PbSnGa$_2$Se$_2$ (R3m); rVV10 (remark: doubtful: the cells may differ in a second way, such as a distortion that only some of them made, so their differences needn't come from the stated change); density 6.247 g/cm³; mean distance to the nearest neighbour 2.683 Å; lattice constant a 3.805 Å; lattice constant c 39.65 Å; mean distance from the Pb site to its 4 nearest neighbours 3.281 Å
ordered GaP$_{0.75}$As$_{0.25}$ (P3m1); r²SCAN; lowest optical phonon at the zone centre (negative if imaginary) 59.28 cm⁻¹; mean electronic relative permittivity 9.586; long-wavelength refractive index (mean over directions) 3.096